compound, space group, system, functional, remark, result
HfSnS4, P-4m2, -, DFT (r2SCAN), doubtful, mean density of states in a window of roughly ±0.2 eV centred on EF 0.059 states/eV per atom
Hf2TiNbN4, Cmmm, +1% biaxial strain in the (001) plane, DFT (PBE), -, mean density of states in a window of roughly ±0.2 eV centred on EF 0.408 states/eV per atom
Si5Ge3Sn2, R3m, -1.5% biaxial strain in the (0001) plane, r2SCAN+rVV10, -, mean density of states in a window of roughly ±0.2 eV centred on EF 0.067 states/eV per atom
Li3Al2Bi2, C2/m, under biaxial strain of -0.8% in the (100) plane, DFT (PBEsol), -, mean density of states in a window of roughly ±0.2 eV centred on EF 0.223 states/eV per atom; mean in-plane normal stress in the tension-positive convention -0.419 GPa
ZrNbSi2, Pmmm, -, DFT (PBE), -, mean density of states in a window of roughly ±0.2 eV centred on EF 0.577 states/eV per atom; average Fermi velocity 5.140 10⁵ m/s
Mn5FeSn2, Amm2, keeping the Mn5FeGe2 lattice, DFT (r2SCAN), -, mean density of states in a window of roughly ±0.2 eV centred on EF 0.693 states/eV per atom; spin polarisation of the electronic states near the Fermi level -30.93 %; highest spin moment of any atom 3.346 μ_B
BaSrCrBiS6, F-43m, -, LDA+U, -, mean density of states in a window of roughly ±0.2 eV centred on EF 0.827 states/eV per atom; spin polarisation of the electronic states near the Fermi level 1.96 %; highest spin moment of any atom 2.969 μ_B
cobalt orthotellurate, R3, -, DFT (PBEsol), not the ground state; doubtful, mean density of states in a window of roughly ±0.2 eV centred on EF 0.919 states/eV per atom; spin polarisation of the electronic states near the Fermi level -89.57 %
Sn2S2SeTe, P3m1, -, PBE+D3(BJ), -, mean density of states in a window of roughly ±0.2 eV centred on EF 0.238 states/eV per atom; Hill shear modulus 16.03 GPa; Hill-averaged Young's modulus 41.65 GPa; c11 82.87 GPa; c12 42.53 GPa; c13 19.24 GPa
RuTiCN, P63mc, -, LAK, -, mean density of states in a window of roughly ±0.2 eV centred on EF 0.407 states/eV per atom
CrMoN2, P-3m1, +0.75% strain applied along the [1-100] axis, BLYP, -, mean density of states in a window of roughly ±0.2 eV centred on EF 0.741 states/eV per atom; average Fermi velocity 3.992 10⁵ m/s; E(ε) − E(0) 0.809 meV/atom; tension-positive uniaxial stress 3.094 GPa
InB3N4, P-6m2, -, DFT (LDA), -, mean density of states in a window of roughly ±0.2 eV centred on EF 0.072 states/eV per atom
Fe2CoPtNi4, Pmmm, -, SCAN, -, mean density of states in a window of roughly ±0.2 eV centred on EF 0.385 states/eV per atom; spin polarisation of the electronic states near the Fermi level -28.88 %; highest spin moment of any atom 3.157 μ_B
CSi9, Cm, -1.2% strain applied along the [001] axis, PW91, -, mean density of states in a window of roughly ±0.2 eV centred on EF 0.033 states/eV per atom
ordered Ta0.5Nb0.5N, Pmc21, -, DFT (r2SCAN), -, mean density of states in a window of roughly ±0.2 eV centred on EF 0.275 states/eV per atom
InAg3O2, R-3m, at 7.5 GPa, DFT (PBE), -, mean density of states in a window of roughly ±0.2 eV centred on EF 0.186 states/eV per atom